Simulation summary

Formula; Symmetry; Case; Method; Surface energy [J/m²]
monoclinic ZnIn2GeN4; Pc; (0 1 0) face; r²SCAN; 1.35
cubic intermetallic Sm3Ni6Ga2; Im-3m; (3 1 0) face, non-spin-polarized; r²SCAN; 1.49
tetragonal intermetallic V4MoMn; P4/mmm; (1 0 1) face; r²SCAN; 2.69
monoclinic intermetallic V3W4Mo4; C2/m; (6 0 -1) face; r²SCAN; 3.37
rhombohedral barium molybdenum nitride (Ba3MoN3); R-3; (2-1-13) face; r²SCAN; 0.54
gamma-Ni31Si12; -; (01-12) face, non-spin-polarized; r²SCAN; 2.23
orthorhombic strontium lead oxide (SrPb2O3); Pnma; (0 1 1) face; r²SCAN; 0.41
rhombohedral Hf4C3N; R-3m; (01-18) face; r²SCAN; 1.82
D03 Fe3Co; -; (2 1 0) face; r²SCAN; 2.75
cubic intermetallic Sr3Rh4Sn4; I-43m; (6 1 1) face; r²SCAN; 1.11
La5Te3; Pnma; (100) surface; r²SCAN; 0.64
monoclinic zirconium titanium germanide (Zr2Ti3Ge4); P21/c; (3 0 -2) face; r²SCAN; 1.96